First-principles data

Crystal; Case; Method; Remark; Change in the ideal tensile strength from the clean boundary's [%]
interstitial B at the Σ9 (221)[1-10] symmetric tilt grain boundary in CsCl-type NiAl; coverage of 1 B per 0.25 nm² of grain boundary, strained in tension perpendicular to the boundary at 0 K without Poisson contraction, 56-site bicrystal supercell with a smallest lateral dimension of 4.0 Å and boundaries separated by 14 Å; r²SCAN; "not checked against measurements; a lower structure of the boundary may exist; the boundary with B gave way in part first, so it may depend much on the loading steps"; -17.6